Simulation summary

Crystal & System & Functional & Remark & avg. bond length (stretching bonds) [Å] & Interatomic force constant along the bond axis, from the Cartesian Hessian [eV/Å²] \\
\hline
hydroxylated (101) face of α-cristobalite SiO2 with 4.9 OH nm⁻² present as single silanols & band of the Si-O stretch of OH bonded to Hf and Si (one mode per cell) at the reacting site after the step Ta-O-H* + HfCl4 → Ta-O-HfCl3* + HCl (earlier: TaCl5 binds at O-H and loses Cl as HCl, then H2O replaces the grafted group's Cl with OH, releasing HCl (four times)), 1.6 nm² cell & r2SCAN+rVV10 & the product may have lower forms & 1.666 & 20.2 \\